ordered Hf₀.₅Zr₀.₅O₂ (Pc, #7), Rh atom occupying a Hf lattice site, spin magnetic moments of 1 and 0 μB in charge states -4 and -5, respectively, metastable in charge state -5 / HISS (remark: it has rearranged away from the named sites; one charge is never the lowest (negative U); the host also self-traps holes; such values missed their lab check) / vertical transition energy for radiative hole capture, initial charge state -5 4.82 eV
fluorinated monoclinic HfO₂(1̄11) surface at a F coverage of 18.3 nm⁻², ligand transfer F* + SiBr4 → Br* + SiFBr3, which hands Br to a top Hf atom (originally bonded to 5 F and 3 O), in-plane supercell area: 1.31 nm2 / r2SCAN+rVV10 (remark: not checked against measurements; the starting site has a lower form; the surface is metastable, as it has a lower form) / initial-state adsorption energy E_ads (negative values indicate binding) -0.51 eV / reaction energy from the separated reactants to the adsorbed products, before desorption 0.12 eV / ΔE_rxn (separated reactants → separated products, lowest-energy surface configuration found) -0.08 eV
wurtzite AlN (P63mc), Ca on Al's site next to Ca on Al's site, charge +1, spin 3/2, about C1 symmetry, nucleus: N with 2 Al at 1.85 to 1.86 Å and 2 Ca at 2.22 to 2.28 Å, with the most spin / HSE (remark: the ground state is unsure) / ¹⁴N principal hyperfine coupling constant (smallest in magnitude) -6.30 MHz / intermediate-magnitude principal value of the ¹⁴N hyperfine tensor -6.69 MHz / largest-magnitude principal value of the ¹⁴N hyperfine tensor 29.5 MHz / core-polarization correction to the ¹⁴N Fermi-contact hyperfine coupling -12.0 MHz
rutile SnO2 (P42/mnm), P on O's site, net spin 1 μB at charge +4 and 0 μB at charge +3 / HSE (remark: it has rearranged away from the named sites; one charge is never the lowest (negative U); the same atoms are lower as another defect; an unsure charge correction; such barriers missed their lab check, and real ones can be far lower) / classical barrier for hole capture at charge state +3 (configuration-coordinate diagram) 1.16 eV
gas-phase reaction Si(OCH3)3(CH2CH2CH3) + Si(OH)(OSiH3)3 → Si(OH)(OCH3)2(CH2CH2CH3) + Si(OCH3)(OSiH3)3, second reactant: a molecular model of a lone silanol; surface modeled: silica / r2SCAN-D4 on a saddle from the learned potential OrbMol-v2 (remark: not checked against measurements; DFT didn't confirm this saddle) / ΔEel(separated reactants → TS) for step 2 of 2 on the singlet potential energy surface 27.6 kJ/mol
vitreous SrTiO₃, reaction Sr-O + NH3 → Sr-NH2 + H-O of one molecule with one Sr-O bond, a single bond of length 2.41 Å selected for low TS energy, target Sr bound to 7 O, departing O bound to 2 Ti plus 1 Sr at 106° and 159° from the bond / r2SCAN+rVV10 (remark: not checked against measurements; a learned potential made the glass; other bonds change too; the search is unsure in glasses with a metal) / energy of the unreacted molecule adjacent to the bond vs. the isolated molecule and guest-free glass -0.37 eV
polar Pca2₁ phase of ZrO₂ with 12.5 cat.% Sc and compensating vacancies on 3.12% of O sites, (001) film, biaxial strain ε = -2%, one quasi-random cation arrangement in a Zr₂₈Sc₄O₆₂ cell / r2SCAN+rVV10 (remark: the polar phase is strongly distorted) / mass density 5.888 g/cm3 / effective phonon frequency of the polar modes 245 cm-1
P on C's site near the interface of SiO2 on the polar faces of 4H-SiC, 3.8 Å into the 4H-SiC from interface 1, the Si face, (0001), of 4H-SiC against SiO2 / HISS (remark: one site in one model; shallow levels aren't counted) / stable charge state q at EF = EV (4H-SiC) 1 e / stable charge state for EF at the 4H-SiC conduction band minimum 0.00 e